Calculated properties

Crystal; Space group; Method; Result
TiVCo₂; P4/mmm, #123; r2SCAN + spin-orbit coupling; "magnetic anisotropy constant -0.059 MJ/m³; magnetic anisotropy energy -0.0062 meV per magnetic atom"
Ti₃CrB₄; Pmmm, #47; r2SCAN + spin-orbit coupling; "magnetic anisotropy constant 0.0099 MJ/m³; magnetic anisotropy energy 0.0050 meV per magnetic atom"
GaCrV₃Se₈; R3m, #160; r2SCAN + spin-orbit coupling; "magnetic anisotropy constant -0.22 MJ/m³; magnetic anisotropy energy -0.096 meV per magnetic atom"
Sc₂Co₂Si; C2/c, #15; r2SCAN + spin-orbit coupling; "magnetic anisotropy constant 0.027 MJ/m³; magnetic anisotropy energy 0.0063 meV per magnetic atom"
CrV2Te6; C2/m; r2SCAN + spin-orbit coupling; "magnetic anisotropy constant 0.26 MJ/m³; magnetic anisotropy energy 0.13 meV per magnetic atom"
Ni₁₃Cu₃; Amm2, #38; r2SCAN + spin-orbit coupling; "magnetic anisotropy constant 0.052 MJ/m³; magnetic anisotropy energy 0.0042 meV per magnetic atom"
Cr2TiSe6; C2/m; r2SCAN + spin-orbit coupling; "magnetic anisotropy constant 0.071 MJ/m³; magnetic anisotropy energy 0.043 meV per magnetic atom"
NiPt; Pmmm; r2SCAN + spin-orbit coupling; "magnetic anisotropy constant 2.36 MJ/m³; magnetic anisotropy energy 0.39 meV per magnetic atom; magnetic anisotropy field 11 T; magnetic hardness parameter 3.16; bound on the energy product 59 kJ/m³"
C₂₄H₂₄MnN₂O₈; P-1, #2; r2SCAN + spin-orbit coupling; "magnetic anisotropy constant 0.0034 MJ/m³; magnetic anisotropy energy 0.011 meV per magnetic atom"
VCoRuAl; F-43m, #216; r2SCAN + spin-orbit coupling; "magnetic anisotropy constant -0.061 MJ/m³; magnetic anisotropy energy -0.019 meV per magnetic atom"
CrSnF₄; C2/c, #15; r2SCAN + spin-orbit coupling; "magnetic anisotropy constant 0.27 MJ/m³; magnetic anisotropy energy 0.15 meV per magnetic atom"
MgCoNi₁₄; Amm2, #38; r2SCAN + spin-orbit coupling; "magnetic anisotropy constant 0.10 MJ/m³; magnetic anisotropy energy 0.0074 meV per magnetic atom; magnetic anisotropy field 0.34 T; magnetic hardness parameter 0.47; bound on the energy product 115 kJ/m³"
Y₂FeCo₃; P6₃/mmc, #194; r2SCAN + spin-orbit coupling; "magnetic anisotropy constant -0.10 MJ/m³; magnetic anisotropy energy -0.016 meV per magnetic atom"
Mn2NbGa; P4/mmm; r2SCAN + spin-orbit coupling; "magnetic anisotropy constant 0.92 MJ/m³; magnetic anisotropy energy 0.17 meV per magnetic atom; magnetic anisotropy field 2.5 T; magnetic hardness parameter 1.17; bound on the energy product 169 kJ/m³"
Li₂SrCoO₄; I-42m, #121; r2SCAN + spin-orbit coupling; "magnetic anisotropy constant -0.038 MJ/m³; magnetic anisotropy energy -0.022 meV per magnetic atom"
Ti₃Au₄In; P4/mmm, #123; r2SCAN + spin-orbit coupling; "magnetic anisotropy constant -1.24 MJ/m³; magnetic anisotropy energy -0.36 meV per magnetic atom"